Simulation summary

Formula  Space group  System  Theory  Remark  Result
KBi2  Fd-3m  r2SCAN structure  r2SCAN  without dispersion, so weakly bound layers or chains may lie too far apart  areal ballistic conductance for transport normal to the (001) plane 0.517 ×10¹⁵ S/m²; areal ballistic conductance for transport normal to the (110) plane 0.525 ×10¹⁵ S/m²; areal ballistic conductance for transport normal to the (111) plane 0.470 ×10¹⁵ S/m²
Si(100)-(2×1), with one H on each dimer atom  -  etch step (*Si)SiH3 → *SiH + SiH2(g) (SiH2 leaving; once the site has reacted with 2 H2), 1.18 nm² cell  RPBE//r²SCAN+rVV10  r2SCAN+rVV10 missed its lab check on desorption; may include the relief of strain in an etched pit  net energy change of the reaction ending in isolated products 2.02 eV
Cl-covered Si(001)-2×1  -  reaction GeCl2(g) + Cl* → GeCl3* (insertion in a surface bond) at a surface Ge atom next to Ge, 2.36 nm² cell  ωB97M-V//r²SCAN+rVV10 with a CCSD(T) cluster correction  not checked against measurements  activation barrier from the adsorbed state 0.80 eV; energy of the transition state above the separated reactants 0.43 eV; reverse activation barrier E$_{a}$(rev) 1.20 eV; overall kinetic barrier (largest cumulative energy climb between any state and a later one) 0.80 eV
diamond-cubic Ge  Fd$\bar{3}$m, No. 227  yttrium substitutional (Y$_{Ge}$), charge +1, Y relaxed off the site, no free-carrier scattering, 1e20 defects/cm³  HSE06 (partly with r²SCAN force constants) + T-matrix and Boltzmann transport  the same calculation in r2SCAN missed its lab check on dopants that give free carriers; from a small supercell, whose images affect the defect strongly; rough, as an atom is too loosely held to be harmonic  mode-averaged phonon-defect scattering rate at 0.5 THz with only the interatomic force constants (IFCs) perturbed 0.33 ns⁻¹; mode-averaged phonon-defect scattering rate at 1 THz with only the interatomic force constants (IFCs) perturbed 22 ns⁻¹; mode-averaged phonon-defect scattering rate at 1.5 THz with only the interatomic force constants (IFCs) perturbed 55 ns⁻¹; mode-averaged phonon-defect scattering rate at 2 THz with only the interatomic force constants (IFCs) perturbed 150 ns⁻¹; mode-averaged phonon-defect scattering rate at 3 THz with only the interatomic force constants (IFCs) perturbed 100 ns⁻¹; mode-averaged phonon-defect scattering rate at 4 THz with only the interatomic force constants (IFCs) perturbed 38 ns⁻¹
W(110) with a terrace F density of 8.0 per nm²  -  etch step *WOF + *F → WOF2(g) (the W is an adatom, and takes F from the terrace), 1.13 nm² cell  rev-vdW-DF2//r²SCAN+rVV10  not checked against measurements; a higher saddle may lie on the way; a structure isn't fully relaxed; its electronic state is in doubt; other bonds change too; the open-shell product is less sure; the saddle may be that of another motion  max_(i<j) (E$_{j}$ − E$_{i}$) along the reaction path, including desorption 4.06 eV
bare monoclinic HfO2(-111)  -  F atom (bonded to Hf of the surface) of reacted MoF6 (split into F5Mo (on Hf and O) and F (on Hf)), coverage 0.76 per nm²  HSE06 ΔSCF on r²SCAN+rVV10 geometries  its lab check passed, but had no case like this; other products may be lower  F 1s XPS peak position on a binding-energy scale zeroed at the adsorbate-free surface's vacuum level and calibrated with one measured line 688.98 eV
the reaction Rh(hfac)* → Rh* + hfac* on Rh(211)  -  hfac: hexafluoroacetylacetonate  optB88-vdW//rev-vdW-DF2  the same calculation in rev-vdW-DF2 missed its lab check; the barrier may be too low, as DFT didn't follow the whole path; the saddle is mainly another motion than the bond's breaking  E$_{a}$ from the adsorbed reactant 0.70 eV
Au_ad on free-standing puckered single-layer GeS  -  -  HSE06  such sites, shapes and spins missed their lab check  total spin moment, charge state +1 0.0 μ_B; shortest Au–S bond length, charge state +1 2.37 angstrom; z(Au) − z(outer atomic plane), charge state q = +1 0.97 angstrom; Bader charge of Au for the defect in charge state +1 -0.04 e; total spin moment, charge state 0 1 μ_B; shortest Au–S bond length, charge state 0 2.50 angstrom
HfZrO4  Cmmm  Al on Hf's site, with the pure elements as reservoirs  rev-vdW-DF2 with HSE06 band edges  not checked against measurements  formation energy for E$_{F}$ in the middle of the band gap 2.71 eV; energetically most favorable charge state, Fermi level halfway between VBM and CBM -1 e
a free-standing (001) film of 2 cation layers cut from polar orthorhombic (Pca21) ZrO2  -  polar axis c, with 1 × (OH⁻ added on the positive face and H⁺ added on the negative face) per 27 Å² cell  LDA on r²SCAN+rVV10 geometries  not checked against measurements; it may have no barrier to the lower form; sensitive to the arrangement of H; only metastable  difference in vacuum energy level, positively poled face minus negatively poled face 0.34 eV
homogeneous gas-phase silylation step MoO$_{2}$I$_{2}$ + SiH$_{4}$ → MoO$_{2}$(SiH$_{3}$)I + HI  -  -  transition-state theory with Eckart tunneling on ωB97M-V//ωB97X-D3(BJ)  not checked against measurements  common logarithm of the limiting high-pressure reaction probability per collision at 100 °C -25.6; common logarithm of the limiting high-pressure reaction probability per collision at 200 °C -20.9; common logarithm of the limiting high-pressure reaction probability per collision at 300 °C -17.8; common logarithm of the limiting high-pressure reaction probability per collision at 400 °C -15.6
Al  Fm$\bar{3}$m, No. 225  (111) cleavage through a layer of substitutional Te on Al sites, 3.63 Te per nm² or 1 per 4 primitive cells of the plane, neutral cell, cut between atomic planes 2.30 Å apart  r²SCAN+rVV10 on r²SCAN geometries  not checked against measurements; the guests' form in the crystal is probably only metastable  change in unrelaxed cleavage energy per Te atom with respect to the pristine crystal -1.05 eV; ideal cleavage strength (rigid separation, estimated at the opening where the r2SCAN stress peaks) 8.71 GPa; relative change in cohesive strength vs. the pure crystal (estimated at the r2SCAN peak-stress separation) -37.8 %